crystal  space group  case  functional  remark  result
KTP-type RbSnO<sub>5</sub>As  -  -  HSE06  -  volume per atom 16.0 A^3/atom
Tl<sub>3</sub>Rh<sub>2</sub>Gd<sub>3</sub>  P-62m, no. 189  -  r2SCAN  the magnetic order is undecided  magnetization M 0.91 μB per atom
Pt<sub>9</sub>Mn<sub>2</sub>Ta  P4/mmm, no. 123  -  r2SCAN  -  D<sub>calc</sub> 18.61 g/cm3; signed distance to the hull of all other phases (positive above) 16 meV/atom; atomisation energy per atom 6.08 eV atom⁻¹; total density of states (TDOS) at E<sub>F</sub> 0.71 per eV per atom
Si2BAs  R3m  -  r2SCAN  -  shear modulus of elasticity 86 GPa; Young's modulus E 203 GPa
Zn<sub>2</sub>Ca<sub>3</sub>Ge<sub>3</sub>  Cmcm, no. 63  -  r2SCAN  -  magnetization M 0.00 μB per atom
CeTe<sub>2</sub>I<sub>2</sub>  C2/m, no. 12  (001) surface  r2SCAN  -  *OH adsorption energy ΔE from r2SCAN -0.21 eV; *OOH adsorption energy ΔE from r2SCAN 4.46 eV; r2SCAN adsorption energy difference (OH minus OOH) -4.666 eV
chalcopyrite AlLiTe<sub>2</sub>  -  -  G0W0@r2SCAN  -  calculated difference between the direct and fundamental G0W0 band gaps without excitonic effects 0.00 eV
UNa<sub>2</sub>Te<sub>2</sub>O<sub>10</sub>  C2/m, no. 12  -  r2SCAN+rVV10  -  bulk modulus B<sub>0</sub> 62 GPa